Calculated properties

ZrScTi2Ni8In4 in No. 139
functional: PET-OMat-S (machine-learned potential)
elastic tensor component C44: 71.11 GPa
Poisson's ratio from the Hill-averaged bulk and shear moduli: 0.341
polycrystalline longitudinal elastic wave velocity v_l: 4.982 km s⁻¹
v_t (polycrystal): 2.445 km s⁻¹
Debye temperature from elastic constants: 331.8 K

SrBiFeSnO6 in No. 146
functional: DFT (PBEsol)
remark: not the ground state
elastic tensor component C44: 60.33 GPa
highest spin moment of any atom: 3.873 μB
Poisson's ratio from the Hill-averaged bulk and shear moduli: 0.311
polycrystalline longitudinal elastic wave velocity v_l: 5.420 km s⁻¹
v_t (polycrystal): 2.838 km s⁻¹
Debye temperature from elastic constants: 403.6 K

CdHg3Zn3S7 in No. 160
functional: Stillinger-Weber (force field)
elastic tensor component C44: 25.65 GPa
Poisson's ratio from the Hill-averaged bulk and shear moduli: 0.335
polycrystalline longitudinal elastic wave velocity v_l: 4.556 km s⁻¹
v_t (polycrystal): 2.269 km s⁻¹
Debye temperature from elastic constants: 267.9 K

Co4Pd4Ni in No. 139
functional: MACE-MPA-0 (machine-learned potential)
elastic tensor component C44: 109.2 GPa
Poisson's ratio from the Hill-averaged bulk and shear moduli: 0.304
polycrystalline longitudinal elastic wave velocity v_l: 5.253 km s⁻¹
v_t (polycrystal): 2.786 km s⁻¹
Debye temperature from elastic constants: 392.7 K

Ba2SrRuSe6 in No. 87
functional: MACE-MPA-0 (machine-learned potential)
elastic tensor component C44: 16.23 GPa
Poisson's ratio from the Hill-averaged bulk and shear moduli: 0.387

Cd2Hg3ZnS6 in P3m1
functional: PET-OMat-S (machine-learned potential)
elastic tensor component C44: 16.29 GPa
Poisson's ratio from the Hill-averaged bulk and shear moduli: 0.350
polycrystalline longitudinal elastic wave velocity v_l: 3.617 km s⁻¹
v_t (polycrystal): 1.738 km s⁻¹
Debye temperature from elastic constants: 197.5 K

Cd2Zn4S5Se in P3m1
functional: Stillinger-Weber (force field)
elastic tensor component C44: 28.57 GPa
Poisson's ratio from the Hill-averaged bulk and shear moduli: 0.316
polycrystalline longitudinal elastic wave velocity v_l: 5.234 km s⁻¹
v_t (polycrystal): 2.716 km s⁻¹
Debye temperature from elastic constants: 324.1 K

Fe2VCSn in No. 123
functional: PET-OMat-S (machine-learned potential)
remark: not the ground state
elastic tensor component C44: 54.14 GPa
Poisson's ratio from the Hill-averaged bulk and shear moduli: 0.264
polycrystalline longitudinal elastic wave velocity v_l: 5.225 km s⁻¹
v_t (polycrystal): 2.961 km s⁻¹
Debye temperature from elastic constants: 424.1 K